Simulation summary

Within DFT (r2SCAN), Ba3Ga4 in Immm is found to have a mean Bader atomic volume of barium of 32.8 Å^3 and a mean Bader atomic volume of gallium of 32.7 Å^3.
AsTe<sub>2</sub> in P2<sub>1</sub>, #4 was studied in r²SCAN+rVV10, where its mean Bader atomic volume of arsenic equals 23.2 Å^3 and its mean Bader atomic volume of tellurium equals 34.9 Å^3.
C2H6Cl4STe in P21/c was studied in r²SCAN+rVV10, where its mean Bader atomic volume of carbon equals 10.8 Å^3, its mean Bader atomic volume of hydrogen equals 6.3 Å^3, its mean Bader atomic volume of tellurium equals 18.4 Å^3, its mean Bader atomic volume of sulfur equals 21.0 Å^3 and its mean Bader atomic volume of chlorine equals 31.8 Å^3.
Within DFT (r2SCAN), NdPdCd2 in Cmcm is found to have a mean Bader atomic volume of neodymium of 21.4 Å^3, a mean Bader atomic volume of palladium of 22.2 Å^3 and a mean Bader atomic volume of cadmium of 23.1 Å^3.
Ba2CuZn6Ga in R-3m was studied in DFT (r2SCAN), where its mean Bader atomic volume of barium equals 28.5 Å^3, its mean Bader atomic volume of copper equals 17.3 Å^3, its mean Bader atomic volume of zinc equals 19.3 Å^3 and its mean Bader atomic volume of gallium equals 25.1 Å^3.
U<sub>2</sub>TiS<sub>5</sub> in Pnma, #62 was studied in DFT (r2SCAN), where its mean Bader atomic volume of uranium equals 19.4 Å^3, its mean Bader atomic volume of titanium equals 9.5 Å^3 and its mean Bader atomic volume of sulfur equals 22.0 Å^3.
Within DFT (r2SCAN), Zn<sub>3</sub>Ga<sub>2</sub>Cr<sub>12</sub>S<sub>24</sub> in I-4m2, #119 is found to have a mean Bader atomic volume of zinc of 13.3 Å^3, a mean Bader atomic volume of gallium of 13.0 Å^3, a mean Bader atomic volume of chromium of 9.6 Å^3 and a mean Bader atomic volume of sulfur of 23.6 Å^3.
CaY2Pt9 in R-3m was studied in DFT (r2SCAN), where its mean Bader atomic volume of calcium equals 13.3 Å^3, its mean Bader atomic volume of yttrium equals 14.5 Å^3 and its mean Bader atomic volume of platinum equals 19.8 Å^3.
Within DFT (r2SCAN), BaPd2InSn in P4/nmm is found to have a mean Bader atomic volume of barium of 26.6 Å^3, a mean Bader atomic volume of palladium of 24.7 Å^3, a mean Bader atomic volume of indium of 22.6 Å^3 and a mean Bader atomic volume of tin of 24.8 Å^3.
FeNi<sub>15</sub>Ge<sub>4</sub> in P4/mmm, #123 was studied in DFT (r2SCAN), where its mean Bader atomic volume of iron equals 10.0 Å^3, its mean Bader atomic volume of nickel equals 10.7 Å^3 and its mean Bader atomic volume of germanium equals 12.4 Å^3.
Within r²SCAN+rVV10, TlCuZrTe<sub>2</sub>S in Cmcm, #63 is found to have a mean Bader atomic volume of thallium of 28.0 Å^3, a mean Bader atomic volume of copper of 13.7 Å^3, a mean Bader atomic volume of zirconium of 14.2 Å^3, a mean Bader atomic volume of tellurium of 35.5 Å^3 and a mean Bader atomic volume of sulfur of 23.9 Å^3.
Y<sub>3</sub>Mg<sub>3</sub>CuAuGa in P-6, #174 was studied in DFT (r2SCAN), where its mean Bader atomic volume of yttrium equals 17.7 Å^3, its mean Bader atomic volume of magnesium equals 8.7 Å^3, its mean Bader atomic volume of copper equals 41.2 Å^3, its mean Bader atomic volume of gold equals 40.8 Å^3 and its mean Bader atomic volume of gallium equals 38.9 Å^3.
SrIr<sub>2</sub>Ga<sub>2</sub> in P4/nmm, #129 was studied in DFT (r2SCAN), where its mean Bader atomic volume of strontium equals 17.2 Å^3, its mean Bader atomic volume of iridium equals 24.8 Å^3 and its mean Bader atomic volume of gallium equals 14.1 Å^3.
Within DFT (r2SCAN), Ni<sub>3</sub>GaSn<sub>5</sub> in C2/m, #12 is found to have a mean Bader atomic volume of nickel of 15.3 Å^3, a mean Bader atomic volume of gallium of 19.6 Å^3 and a mean Bader atomic volume of tin of 24.7 Å^3.
LiNbOsGe in F-43m, #216 was studied in DFT (r2SCAN), where its mean Bader atomic volume of lithium equals 3.0 Å^3, its mean Bader atomic volume of niobium equals 14.6 Å^3, its mean Bader atomic volume of osmium equals 22.4 Å^3 and its mean Bader atomic volume of germanium equals 17.2 Å^3.
CoNi in Pmmn was studied in DFT (r2SCAN), where its mean Bader atomic volume of cobalt equals 10.5 Å^3 and its mean Bader atomic volume of nickel equals 10.7 Å^3.